DFT results

Co3CuAl4Si2 (space group P-3m1)
functional: DFT (r2SCAN)
shear modulus of elasticity: 104 GPa
elastic modulus: 259 GPa

Sr2CaHgHf2ZrTiO12 (space group P1)
functional: DFT (r2SCAN)
shear modulus of elasticity: 86 GPa
elastic modulus: 217 GPa

CdAl2SiP4 (space group I-42m)
functional: r2SCAN+rVV10
shear modulus of elasticity: 47 GPa
elastic modulus: 120 GPa

PbSnS2 (space group P21/c)
functional: r2SCAN+rVV10
shear modulus of elasticity: 20 GPa
elastic modulus: 50 GPa